hexagonal LuAgSi [P-62m, No. 189] by r²SCAN => elastic shear modulus 65 GPa, tensile modulus 162 GPa